First-principles data

Ge7Si [P3m1], -2.25% strain applied along the [11-20] axis | r2SCAN | min. optical phonon freq. at Γ (imag. as negative) 52.70 cm^-1
tungsten sulfide WS2, isolated sheet, biaxially strained in plane by +0.75% | Stillinger-Weber (force field) | min. optical phonon freq. at Γ (imag. as negative) 276.6 cm^-1
graphite (C) [P6_3/mmc], (0001) biaxial strain, ε = -1.6% | LDA | min. optical phonon freq. at Γ (imag. as negative) 46.83 cm^-1
KMgP [P4/nmm] | r2SCAN | min. optical phonon freq. at Γ (imag. as negative) 107.9 cm^-1 | orientationally averaged electronic relative permittivity εr,∞ 5.342 | isotropically averaged refractive index n(λ → ∞) 2.311
N8Si5Sn [Pm] | PET-OMat-S+D3(BJ) (machine-learned potential) | min. optical phonon freq. at Γ (imag. as negative) 101.4 cm^-1
tungsten oxide WO3 [P-42_1m], +1.5% strain applied along the [110] axis | PBEsol | min. optical phonon freq. at Γ (imag. as negative) 38.06 cm^-1
vanadium sulfide VS2, isolated sheet, uniaxial strain εyy = +0.75%, y in-plane and ⊥ shortest lattice vector | LDA | min. optical phonon freq. at Γ (imag. as negative) 250.9 cm^-1
cesium copper fluoride CsCu2F3 [Cmcm] | WC | min. optical phonon freq. at Γ (imag. as negative) -29.34 cm^-1
In2SSe [P-6m2] | PET-MAD-S 1.6+D3(BJ) (machine-learned potential) | min. optical phonon freq. at Γ (imag. as negative) 20.60 cm^-1
tantalum niobium carbide Ta3Nb2C5 [R-3m] | PET-OMat-S (machine-learned potential) | min. optical phonon freq. at Γ (imag. as negative) 77.81 cm^-1
Cd2SSe [P3m1], (11-20) biaxial strain, ε = +3% | PBE | min. optical phonon freq. at Γ (imag. as negative) 38.70 cm^-1
yttrium gallium nitride YGa2N3 [P-3m1] | r2SCAN | min. optical phonon freq. at Γ (imag. as negative) -135.8 cm^-1 | orientationally averaged electronic relative permittivity εr,∞ 8.432 | isotropically averaged refractive index n(λ → ∞) 2.904